Calculated properties

r2SCAN run on Mn₂CoZn (space group P4mm), external pressure of 10 GPa finished: mean atomic volume = 12 Å^3/atom
r2SCAN run on SrCu₅ (space group F4̄3m) finished: softest optical mode frequency at q = 0 (negative if unstable) = 56.98 cm-1
r²SCAN+rVV10 run on Na₂ZnSiTe₄ (space group I4̄) finished: mean atomic volume = 32 Å^3/atom
HSE12 run on ScPtRhIn (space group F-43m) finished: softest optical mode frequency at q = 0 (negative if unstable) = 101.2 cm-1
OFR2 run on HfNb₅Pd₂ (space group Immm) finished: mean atomic volume = 17 Å^3/atom
PET-OMat-S (machine-learned potential) run on ZnScSe₂ (space group R3̄m) finished: mean atomic volume = 21 Å^3/atom
r2SCAN run on Pb₂CdSnS₄ (space group R3̄m), with the lattice vectors of Pb₂CdSnSe₄ finished: calculated VBM–CBM gap = 0.8 eV
r²SCAN+D3(BJ) run on GaVO₄ (gallium vanadate) (space group Cmcm) finished: mean atomic volume = 11 Å^3/atom
rSCAN run on Cs₂SiH₆ (space group Fm3̄m) finished: electron effective mass = 0.43 m0
HSE06 run on RbLiTeCl₆ (space group P312) finished: calculated VBM–CBM gap = 4.0 eV
LDA run on AuAg3 (space group I4/mmm) finished: calculated VBM–CBM gap = 0.0 eV
PBEsol run on MgCdZn₂Te₄ (space group Cm) finished: mean atomic volume = 31 Å^3/atom
AM05 run on AgYZn4 (space group P6/mmm) finished: E_form = -0.3 eV atom⁻¹
AM05 run on ZrTiGe₂O₈ (space group I4̄) finished: orientationally averaged electronic relative permittivity ε_r,∞ = 5.726, orientationally averaged refractive index in the long-wavelength limit = 2.393, signed birefringence (n_ε − n_ω) = -0.096
PBEsol run on FeRuRhGe (space group F4̄3m) finished: E_form = -0.2 eV atom⁻¹
r2SCAN run on AgBS₂ (space group I4̄2d), -2% biaxial strain parallel to (001) finished: mean atomic volume = 16 Å^3/atom
PBEsol run on In2GaAlP4 (space group Pmm2) finished: softest optical mode frequency at q = 0 (negative if unstable) = 57.62 cm-1, mean phonon thermal conductivity κ_ph at a temperature of 300 K = 27.10 W/(m·K), isotropic average of the lattice thermal conductivity tensor at 300 K in the absence of isotopic disorder = 27.39 W/(m·K)
r2SCAN run on SrV2PdO8 (space group P-3) finished: total (electronic + ionic) dielectric constant = 17
DD-r²SCANH run on Ti₂N₂O (space group I4/mmm) finished: calculated VBM–CBM gap = 1.9 eV
PBEsol run on ZrSn (space group P4/mmm) finished: E_form = -0.5 eV atom⁻¹
r2SCAN run on ordered Ga₀.₅Al₀.₅N (space group R3̄m), external pressure of 3 GPa finished: softest optical mode frequency at q = 0 (negative if unstable) = 135.5 cm-1, mean phonon thermal conductivity κ_ph at a temperature of 300 K = 15.74 W/(m·K), lattice contribution to the thermal conductivity normal to the c axis at 300 K = 17.95 W/(m·K), c-axis lattice thermal conductivity at 300 K = 11.35 W/(m·K), isotropic average of the lattice thermal conductivity tensor at 300 K in the absence of isotopic disorder = 15.86 W/(m·K)
AK13 run on LiSb₃O₄I₂ (space group Amm2) finished: orientationally averaged electronic relative permittivity ε_r,∞ = 6.108, orientationally averaged refractive index in the long-wavelength limit = 2.471
DD-r²SCANH+SOC run on CaZn₄Se₄Te (space group Imm2) finished: calculated minimum direct band gap = 2.258 eV
PET-OMat-S (machine-learned potential) run on ScAu₄Sn (space group P6/mmm) finished: E_form = -0.4 eV atom⁻¹